{"formula": "tetragonal Ca3PdAg2", "sg": "P4/mmm", "xc": "r2SCAN meta-GGA", "orientationally averaged unscreened plasma frequency [eV]": 5.604, "bare in-plane plasma frequency ωp,ab [eV]": 5.704, "ħω_p,c [eV]": 5.397, "ρ0λ averaged over transport directions [10⁻¹⁶ Ω m²]": 12.62, "in-plane ρλ product [10⁻¹⁶ Ω m²]": 12.00, "ρ0λ along c [10⁻¹⁶ Ω m²]": 14.08}